Computed values

L12 CrPt3 (Pm-3m), (111) surface, 6.7 Å film | r²SCAN | net moment: 0.86 μB/atom
Ag2CrO2, (10-10) film, about 10 Å thick | GGA-PBEsol | net moment: 0.52 μB/atom
MnAsSe, (001) film, about 8 Å thick (on the ordered crystal's own axes), with Bi for the outermost As | GGA-PBEsol | net moment: 0.65 μB/atom
Mn4Al3, (001) film, about 10 Å thick ({100} on the underlying cubic axes), with In for the outermost Al | GGA-PBEsol | net moment: 0.16 μB/atom